First-principles data

α-GaN, vacancy on the nitrogen sublattice, charge 0, spin 1/2, about Cs symmetry, nucleus: Ga with 3 N at 1.95 to 2.00 Å, 3.16 Å from the atom with the most spin, mean of 2 alike
functional: r2SCAN on HSE06 geometries
⁶⁹Ga quadrupole coupling constant: 24.4 MHz
∫(ρ↑ − ρ↓) dV over the atom's Voronoi cell: 0.140 electrons

β-Ga2O3 (C2/m), chromium replacing gallium, charge +2, spin 1/2, on the Ga site with 4 O at a mean 1.84 Å, about Cs symmetry, nucleus: Ga with 6 O at 1.91 to 2.14 Å, 3.4 Å from the atom with the most spin, mean of 2 alike
functional: r2SCAN on HSE06 geometries
⁶⁹Ga quadrupole coupling constant: 23.4 MHz
∫(ρ↑ − ρ↓) dV over the atom's Voronoi cell: 0.001 electrons